DFT results

r²SCAN+rVV10 gives monoclinic (P21/c) ZrO2 with Cr on 18.8% of the cation sites and compensating vacancies on 4.69% of the O sites (stress-free, one quasi-random Zr26Cr6O61 cell) a unit-cell angle β of 98.6 °, a volume per cation of 34.18 Å^3 and a M_tot per cell (spin only, FM start) of 18 Bohr magnetons.